Calculated properties

Q: What does r²SCAN give for tetragonal Sc3ZrSb2 [I4/mmm]?
A: The formation energy per atom is -0.87 eV per atom.

Q: What does r²SCAN give for trigonal NaBi3Te2 [P-3m1]?
A: The formation energy per atom is -0.34 eV per atom.

Q: What does r²SCAN give for hexagonal LuCuSn [P63mc]?
A: The formation energy per atom is -0.60 eV per atom.

Task: estimate the r2SCAN+rVV10 result for monoclinic Rb2Cd3SnAs4 [Cm].
Answer: formation energy per atom -0.41 eV per atom

Task: estimate the r2SCAN+rVV10 result for tetragonal GaHf2AsTe2 [P-4m2].
Answer: formation energy per atom -0.84 eV per atom

Q: What does r2SCAN+D4 give for 2H-LiNbSe2 [P63/mmc]?
A: The formation energy per atom is -1.26 eV per atom.

Q: What does r2SCAN+rVV10 give for orthorhombic Sr2HgAs2 [Cmc21]?
A: The formation energy per atom is -1.07 eV per atom.

Q: What does r²SCAN give for tetragonal Ca4Cd3H [I-4m2]?
A: The formation energy per atom is -0.37 eV per atom.

Q: What does r²SCAN give for tetragonal MoO2 [I4/m]?
A: The formation energy per atom is -1.90 eV per atom.
Measurements on MoO2 (P21/c) find a formation enthalpy of -587.85 kJ/mol (298 K).

Task: estimate the r2SCAN+rVV10 result for monoclinic Zr(OH)2F2·5H2O [P2/c].
Answer: formation energy per atom -1.59 eV per atom

Q: What does r²SCAN give for tetragonal K2LaNb2O7 [I4/mmm]?
A: The formation energy per atom is -2.94 eV per atom.

Q: What does r²SCAN give for trigonal Sr19V12O49 [P3]?
A: The formation energy per atom is -3.08 eV per atom.

Task: estimate the r2SCAN+rVV10 result for trigonal PbY2I2 [P-3m1].
Answer: formation energy per atom -1.25 eV per atom

Q: What does r2SCAN+rVV10 give for KAsF6 [R-3]?
A: The formation energy per atom is -2.69 eV per atom.

Q: What does r²SCAN give for tetragonal YSn3As4 [I4/mmm]?
A: The formation energy per atom is -0.40 eV per atom.

Task: estimate the r²SCAN result for Ta3PTe3 [P63/m].
Answer: formation energy per atom -0.54 eV per atom

Task: estimate the HSE06+D3 result for monoclinic ordered TeI0.5Br0.5 [C2/m].
Answer: formation energy per atom -0.14 eV per atom

Q: What does r2SCAN+rVV10 give for tetragonal RbFeSe2 [I-42d]?
A: The formation energy per atom is -0.84 eV per atom.

Task: estimate the rev-vdW-DF2 result for Li2ZrBr6 [P-31m].
Answer: formation energy per atom -1.52 eV per atom

Q: What does r²SCAN give for tetragonal NaHoTiO4 [P-421m]?
A: The formation energy per atom is -3.29 eV per atom.

Task: estimate the r²SCAN result for orthorhombic Sr3RhSi [Amm2].
Answer: formation energy per atom -0.41 eV per atom

Q: What does r2SCAN+rVV10 give for tetragonal CrSBr [P42/mmc]?
A: The formation energy per atom is -1.04 eV per atom.

Q: What does PBEsol give for tetragonal SrPd2In2 [P4/nmm]?
A: The formation energy per atom is -0.61 eV per atom.

Q: What does r2SCAN+rVV10 give for tetragonal ScZrTc [P4/nmm]?
A: The formation energy per atom is -0.26 eV per atom.